Computed values

Pb3SSe2 (P-3m1), (11-20) surface, 8.7 Å film; MACE-MPA-0 (machine-learned potential); surface formation energy: 0.21 J m⁻²